Q: What does hybrid DFT (HSE06) give for the (311) surface of Au3Cu in Pm-3m (6.0 Å film) (remark: doubtful: it includes the strain energy of another functional's geometry)?
A: The γ_surf is 1.11 J/m^2.

Q: What does DFT-PBEsol give for Sb substituting for Sn (site 1 of 4) in SrY2Sn9 in P4/mmm (1 in 18)?
A: The density of states N(E) averaged over approximately E_F ± 0.4 eV is 0.499 states/eV per atom.

Task: estimate the DFT (r2SCAN) result for the (10-10) surface plane of HfPdAs in P-62m (11.5-Å-thick slab).
Answer: density of states N(E) averaged over approximately E_F ± 0.2 eV 0.550 states/eV per atom

Task: estimate the DFT (LDA) result for the (100) surface of PtAu in Cmmm (5.6 Å film).
Answer: γ_surf 2.50 J/m^2

Task: estimate the r2SCAN+SOC result for YCu3Ga2 in P6_3/mmc.
Answer: density of states N(E) averaged over approximately E_F ± 0.4 eV 0.403 states/eV per atom

Q: What does hybrid DFT (HSE06) give for the (110) surface plane of NbV4W5 in P4/mmm (8.7-Å-thick slab)?
A: The density of states N(E) averaged over approximately E_F ± 0.2 eV is 0.609 states/eV per atom.

Q: What does HISS give for the (001) surface plane of LaCuO3 in P2_1/c (12.5-Å-thick slab)?
A: The calculated minimum direct band gap is 3.378 eV.

Q: What does HISS+SOC give for the (010) surface plane of Cd2HgO3 in Imm2 (16.2-Å-thick slab)?
A: The electron affinity (EA) is 5.50 eV.

Q: What does rev-vdW-DF2 give for RuSb in Pnma?
A: The density of states N(E) averaged over approximately E_F ± 0.4 eV is 0.870 states/eV per atom.

Task: estimate the DFT (r2SCAN) result for a neutral Te vacancy (site 5 of 6) in HgZnTe2 in P1 (24-atom cell, from the pure elements).
Answer: formation energy 1.26 eV

Q: What does hybrid DFT (HSE06) give for a Co dopant on a Pd site in a sheet of FePd2O6 (1 of 8 replaced) (remark: doubtful: it includes the strain energy of another functional's geometry)?
A: The energy of substitution is -2.37 eV.

Q: What does DFT (r2SCAN) give for an In dopant on a Co site in cubic Laves phase TiCo2 (1 of 16 replaced)?
A: The density of states N(E) averaged over approximately E_F ± 0.4 eV is 1.047 states/eV per atom, the spin polarization near the Fermi level is -31.67 %, the total spin magnetic moment of the cell is 14.18 μ_B and the maximum spin magnetic moment on a single atom is 1.544 μ_B.

Q: What does DFT-PBEsol give for the neutral O vacancy (site 1 of 3) in Y3O4Cl in Cmcm (relative to the pure elements, supercell of 32 atoms)?
A: The formation energy is 6.63 eV.

Task: estimate the HSE12 result for the (10-10) surface plane of Ir2B3 in P6_3/mmc (8.0-Å-thick slab).
Answer: density of states N(E) averaged over approximately E_F ± 0.2 eV 0.143 states/eV per atom

Q: What does B3PW91 give for SrCaZnS3 in Cmcm?
A: The calculated E_g is 3.86 eV.

Task: estimate the DFT-PBEsol result for the (100) surface plane of ZnVO3 in Pnma (10.2-Å-thick slab).
Answer: γ_surf 0.80 J/m^2

Task: estimate the DD-RSH-CAM result for ScZn3InO6 in R3m.
Answer: calculated largest E_g near the Fermi energy 4.496 eV and calculated E_LUMO − E_HOMO 4.496 eV

Q: What does DFT (r2SCAN) give for AuSnSb in Pbca?
A: The density of states N(E) averaged over approximately E_F ± 0.4 eV is 0.279 states/eV per atom.

Q: What does HISS give for the (110) surface plane of La2RhPdGe4 in Amm2 (6.2-Å-thick slab)?
A: The work function φ is 3.96 eV.

Task: estimate the r2SCAN+SOC result for an As dopant on a S site (site 2 of 3) in Rb2Ag4S3 in C2/m (1 of 12 replaced).
Answer: calculated largest E_g near the Fermi energy 0.384 eV and calculated E_LUMO − E_HOMO 0.000 eV

Q: What does hybrid DFT (HSE06) give for the (0001) surface plane of TaRu3 in P6_3/mmc (6.5-Å-thick slab)?
A: The calculated E_g is 0.00 eV.

Task: estimate the PET-MAD-S 1.6 (machine-learned potential) result for In4Sn5 in C2/m (remark: doubtful: it relaxed to a cell whose proportions differ from the given one's by over 8%).
Answer: softest optical mode frequency at q = 0 (negative if unstable) 21.56 1/cm

Task: estimate the N12-SX result for the (11-20) surface of CdS in R3m (4.1 Å film) (remark: doubtful: it includes the strain energy of another functional's geometry).
Answer: γ_surf 0.29 J/m^2

Q: What does DFT-PBEsol give for a Cu dopant on a Mg site (14-fold site) in Mg5PdAl in P4/mmm (1 of 20 replaced)?
A: The density of states N(E) averaged over approximately E_F ± 0.4 eV is 0.354 states/eV per atom.

Task: estimate the LDA+SOC result for the (100) surface plane of CoPdNi in C2/m (5.3-Å-thick slab) (remark: doubtful: it includes the strain energy of another functional's geometry).
Answer: γ_surf 2.24 J/m^2

Task: estimate the hybrid DFT (HSE06) result for the neutral Ta vacancy (next to 4 Mo and 10 Ta) in Ta3Mo in P4/nmm (32-atom simulation cell).
Answer: density of states N(E) averaged over approximately E_F ± 0.4 eV 0.920 states/eV per atom

Q: What does DFT (LDA) give for the (101) surface plane of CoGe2 in I4/mcm (3.8-Å-thick slab)?
A: The density of states N(E) averaged over approximately E_F ± 0.2 eV is 0.834 states/eV per atom.

Q: What does rev-vdW-DF2 give for the (100) surface plane of RbAuSeS2 in C2/c (12.1-Å-thick slab) (remark: doubtful: the cells may differ in a second way, such as a distortion that only some of them made, so their differences needn't come from the stated change)?
A: The electron affinity (EA) is 3.40 eV.

Q: What does DFT (r2SCAN) give for the (100) surface of SrRhGa in P4/nmm (13.1 Å film)?
A: The mean NN distance is 2.675 Å, the extent of the slab's atomic coordinates along the surface normal is 11.26 Å and the shortest interatomic distance is 2.436 Å.

Q: What does OFR2 give for a Ni dopant on a Zn site (8-fold site) in Ca5Zn3 in Fmmm (1 of 12 replaced)?
A: The density of states N(E) averaged over approximately E_F ± 0.4 eV is 0.825 states/eV per atom.

Q: What does DFT (r2SCAN) give for the (001) surface of Sc2As in P4/nmm (22.3 Å film)?
A: The work function φ is 2.51 eV.

Task: estimate the r2SCAN+rVV10+SOC result for a Ba dopant on a Sr site in Sr2ScBiO6 in P2_1/c (1 of 8 replaced) (remark: doubtful: it includes the strain energy of another functional's geometry).
Answer: energy of substitution 0.20 eV